DFT results

r²SCAN gives a tantalum substitutional on hafnium in ferroelectric orthorhombic HfO2 (in its lowest form at each charge) (remark: the supercell may bias an open shell's anisotropy; not checked against measurements) a P_min (q = 0), lowest principal value of the elastic dipole tensor Pij (P > 0 for expansion) of -3.5 eV, a P2 (q = 0), elastic dipole tensor eigenvalue with P1 ≤ P2 ≤ P3 (positive for expansion) of -2.0 eV and a largest eigenvalue of the defect force-dipole tensor at charge 0 (positive when the defect expands the lattice) of -1.6 eV.
r²SCAN gives a boron interstitial defect in 4H-CSi (P6_3mc) (in its lowest form at each charge) (remark: not checked against measurements) an algebraically smallest eigenvalue of Pij, the elastic dipole tensor, in the +2 charge state with EF at the valence-band edge (positive if the crystal expands) of 3.9 eV, a median eigenvalue of Pij for q = +2 and EF = Ev (positive = lattice expansion) of 3.9 eV and a highest principal component of the elastic dipole tensor, P_max (charge state +2, Fermi level at the valence band maximum, positive for expansion of the host) of 5.4 eV.